Computed values

compound & symmetry & system & method & cohesive energy E_coh [eV/atom] & expt. \\
\hline
GdCd4O(BO3)3 & Cm, no. 8 & - & r2SCAN & 5.27 & - \\
EuSe2 & I4/mcm, no. 140 & - & r2SCAN & 3.97 & - \\
C15 HfCo2 & Fd-3m, no. 227 & - & r2SCAN & 5.55 & - \\
La2O2Te & I4/mmm, no. 139 & - & r2SCAN & 6.46 & - \\
alpha-Gd & - & - & r2SCAN & 4.02 & cohesive energy = 4.14 eV per atom (0 K) \\
β-GeS2 & - & - & r2SCAN & 3.66 & GeS2 (phase not stated): cohesive energy = 3.63 eV per atom (heats of formation) \\
rock-salt RbBr & Fm-3m, no. 225 & on the r2SCAN+rVV10 structure & AFQMC & 3.14 & cohesive energy = 3.12 eV per atom (NaCl structure) \\
CuMnO2 & C2/m, no. 12 & - & r2SCAN & 4.71 & - \\
rock-salt HfN & Fm-3m & - & r2SCAN+rVV10 & 7.71 & cohesive energy = 7.99 eV per atom (NaCl type) \\
SbTeI & C2/m, no. 12 & - & r2SCAN & 2.29 & - \\
Nb2AlC MAX phase & P63/mmc & - & r2SCAN & 6.61 & - \\
fcc Ca & - & - & r2SCAN+rVV10 & 2.21 & cohesive energy = 1.85 eV per atom (heat of atomization) \\
LaRu4Sb12 & Im-3, no. 204 & - & r2SCAN+rVV10 & 4.22 & - \\
Pd & - & - & r2SCAN & 4.09 & cohesive energy = 93 kcal/mol, or 4.03 eV per atom (heat of atomization) \\
D024 TiPd3 & P63/mmc & on the r2SCAN structure & RPA & 4.52 & - \\
CaZnOS & P63mc, no. 186 & - & r2SCAN+rVV10 & 4.57 & - \\
skutterudite IrSb3 & - & - & r2SCAN+rVV10 & 4.38 & - \\
α-NaVO3 & C2/c, no. 15 & - & r2SCAN & 5.36 & - \\
Ba2ZnWO6 & Fm-3m, no. 225 & - & r2SCAN+rVV10 & 5.94 & - \\
cryolite-type K3YF6 & P21/c, no. 14 & - & r2SCAN+rVV10 & 4.85 & - \\
Sc5Pb3 & P63/mcm, no. 193 & - & r2SCAN+rVV10 & 4.41 & - \\
OsTe2 & Pa-3 & - & r2SCAN & 4.33 & - \\
LiBO2 & P21/c & on the r2SCAN structure & RPA & 5.57 & - \\
Bi2ZnB2O7 & Pba2 & - & r2SCAN+rVV10 & 5.26 & - \\
Na2Be4(B2O5)(BO3)2 & P1, no. 1 & - & r2SCAN+rVV10 & 6.27 & - \\
LiH & Fm-3m & - & r2SCAN+rVV10 & 2.46 & cohesive energy = 112.1 kcal/mol (atomization energy per formula unit) \\
1T-SnS2 & - & on the r2SCAN+rVV10 structure & AFQMC & 3.65 & cohesive energy = 3.49 eV per atom (heats of formation) \\
rock-salt BaO & - & - & r2SCAN & 5.19 & cohesive energy = 983 kJ/mol, or 5.09 eV per atom (298 K, standard enthalpy of atomisation) \\
Zn3As2 & P42/nmc, no. 137 & - & r2SCAN & 2.25 & - \\
cubic SrTiO3 & - & - & r2SCAN & 6.45 & - \\
rutile CrO2 & - & - & r2SCAN+rVV10 & 5.39 & cohesive energy = 5.16 eV per atom \\
gahnite (ZnAl2O4) & - & - & r2SCAN & 5.76 & - \\